Simulation summary

According to r²SCAN+rVV10, Mg and Ti co-doped wurtzite GaN (8.33% and 8.33% of cation sites, respectively) ((0001) film, +2% biaxial strain, one Ga40Mg4Ti4N48 SQS, single-domain) (remark: this method missed its lab check) has a piezoelectric constant d33,f of a clamped film (along its normal) of 4.51 pm/V.
At the rev-vdW-DF2 level, SiH2Br/NbSi2(10-12) (Si-terminated) (remark: this method missed its lab check; some starts fell apart, so it may be short-lived) shows a formation energy (against SiH4(g), HBr(g) and H2(g)) of -1.84 eV.
At the optB88-vdW//r²SCAN+rVV10 level, the reaction Mo(PhEt)2 → Mo(PhEt)* + PhEt* (Mo(PhEt)2 = bis(ethylbenzene)molybdenum) at a full inhibitor layer of pyridine (bound by pyridine → C5H4N* + ½ H2; 4.6 per nm²), less one molecule per cell, on bare Mo(110) (1.54 nm² cell) (remark: not checked against measurements; a structure isn't fully relaxed; from a constrained structure, not a true saddle) shows a transition-state energy (relative to the separated reactants) of 4.67 eV and a shift of the transition-state energy by the inhibitor (inhibited less uninhibited surface, each at its best site) of 7.60 eV.
At the HSE06 on r²SCAN geometries level, an O atom (bonded to 2 Ga and 1 Zn; 2.80 Å from the defect) at interstitial H (charge -1; as H on metal; nearest metals In at 1.7 Å, Zn at 2.5 Å, Ga at 2.7 Å, Ga at 2.7 Å and Ga at 3.6 Å) in a-InGaZnO4 obtained at a quenching rate of 3 K ps⁻¹ (remark: such values missed their lab check; a learned potential made the glass; usually not the lowest form at this charge; includes a lasting rearrangement of the glass) shows a quadrupole coupling C_Q of ¹⁷O of 4.85 MHz.
According to LAK with a full core hole on r²SCAN geometries, an O atom (neighbours Zn at 1.94 Å (which has 4 O), In at 2.19 Å (6 O), In at 2.22 Å (6 O), In at 2.22 Å (6 O)) in amorphous In-Ga-Zn oxide (In:Ga:Zn = 5:1:3) (defect-free, quenched sample 3, 1 eV broadening, energy scale calibrated to ZnO's measured peak) (remark: not checked against measurements; a learned potential made the glass) has a peak cross-section of the O K-edge absorption (1st of 3 peaks) of 0.75 Mb, a peak cross-section of the O K-edge absorption (2nd of 3 peaks) of 0.86 Mb and a peak cross-section of the O K-edge absorption (3rd of 3 peaks) of 0.70 Mb.
At the r²SCAN-D4//ωB97X-D3(BJ) level, the loss of NO from Co(CO)2(NO)(NH3) to give Co(CO)2(NH3) in the gas phase (remark: not checked against measurements) shows a bond dissociation energy at 0 K of 2.57 eV.
According to PW6B95-D3(BJ)//ωB97X-D3(BJ), the metathesis reaction MoF6 + BCl3 → MoClF5 + BCl2F in the gas phase (remark: not checked against measurements) has a transition-state enthalpy at 298 K (relative to the separated reactants, singlet path, step 2 of 2) of 33.6 kJ/mol.
According to B2GP-PLYP-D3(BJ)//ωB97X-D3(BJ), ion-pair production in the gas phase (e + ZrCl3I → ZrCl2I⁺ + Cl⁻ + e) (remark: not checked against measurements) has a thermochemical threshold energy at 0 K of 9.05 eV.
According to PBEsol ΔSCF on r²SCAN+rVV10 geometries, an O atom (bonded to C, and to Hf of the surface; O-C 1.27 Å, O-surface Hf 2.20 Å) of intact adsorbed CoCp(CO)2 on hydroxyl-covered monoclinic HfO2(-111) with OH densities of 2.3 nm⁻² (terminal) and 2.3 nm⁻² (bridging) (0.76 nm⁻² coverage) (remark: its lab check passed, but had no case like this; a bond of the surface opens) has a core-level O 1s binding energy (from the vacuum level of the adsorbate-free surface, calibrated to one measured line) of 536.54 eV and a core-level O 1s binding-energy shift (relative to the substrate's own line) of 1.19 eV.
According to rev-vdW-DF2, SiHF2 adsorbed on Si-terminated TiSi2(111) (Strukturbericht C54) (remark: this method missed its lab check) has a formation energy (against HF(g), SiH4(g) and H2(g)) of -2.90 eV.
According to HSE06 on r²SCAN+rVV10 geometries, orthorhombic Pca2_1 Hf0.5Zr0.5O2:Al (6.25% of cation sites) with compensating vacancies on 1.56% and additional uncompensated vacancies on 1.56% of the O sites (σ = 0, Hf15Zr15Al2O62 SQS (one configuration), lowest path found for P reversal of 32 f.u., no constraint on the path) (remark: not checked against measurements; the saddle is unconfirmed; a path that begins at a vacancy wasn't tried) has a switching barrier of 70.1 meV per formula unit.
According to r²SCAN+rVV10, a shorted capacitor of polar (Pca21) Hf0.5Zr0.5O2 (001) between C-ended TiC(111) electrodes (8 cation planes thick, ordered alloy, rock-salt TiC strained to fit the film, single domain, polarization counted from cubic fluorite) (remark: not checked against measurements; an electrode reconstructed; an interface reacted) has an out-of-plane polarization in the film's middle as a share of the bulk's of 108 %.
At the r²SCAN+rVV10 level, one Pt atom on a substrate-free 1T-PtSe2 single layer with an isolated Se vacancy in the upper atomic plane of Se (at the site where it settles coming from above) shows a Bader charge of Pt of -0.07 e, a Hirshfeld moment of Pt of 0.00 μB, a net spin moment of 0 μB and a shortest Pt-Pt distance of 2.55 Å.
At the r²SCAN+rVV10 level, wurtzite GaN with Li on 4.17% of the cation sites and Ti on 8.33% of the cation sites (stress-free, one quasi-random Ga42Ti4Li2N48 cell, single domain) (remark: not checked against measurements) shows an elastic constant C11 of 330 GPa, an elastic constant C12 of 131 GPa, an elastic constant C13 of 103 GPa, an elastic constant C33 of 355 GPa and an elastic constant C44 of 88 GPa.
According to TASK on r²SCAN geometries, 4H-SiC:Bi (P63mc, [Bi] = 3.0×10²¹ cm⁻³, 6.25% of C sites) (periodic supercell, dopant charge state q = 0, h site next to 4 Si, undoped r2SCAN cell parameters, site point group 3m, SOC not included) (remark: not checked against measurements; another form is close in energy, and other methods may prefer it; the valence band edge is ill-defined) has a calculated mean energy of the third-lowest majority-spin impurity band in the gap (above the valence band edge) of 1.82 eV, a calculated bottom of the third-lowest majority-spin impurity band in the gap (above the valence band edge) of 1.57 eV, a calculated top of the third-lowest majority-spin impurity band in the gap (above the valence band edge) of 2.34 eV, a filling of the third-lowest majority-spin impurity band in the gap of 78 %, a share on Bi of the third-lowest majority-spin impurity band in the gap of 33 % and a share on Bi's neighbors of the third-lowest majority-spin impurity band in the gap of 22 %.
At the RPBE level, a single Ru adatom on Co(0001) with 0.25 ML In substituted into the top layer (remark: the same calculation in r2SCAN+rVV10 missed its lab check on metal adatoms; the added element's arrangement is assumed; one such structure, met by chance) shows an adsorption energy from the free atom, once it has entered or rearranged the surface of -5.369 eV.